DFT results

r²SCAN gives the Cu(Zn) solid solution a change in stacking fault energy per unit solute concentration of -2.18 mJ/m² per at.%, a pure-metal stacking-fault energy of 51.1 mJ/m² and a misfit volume ΔV of 1.91 Å^3.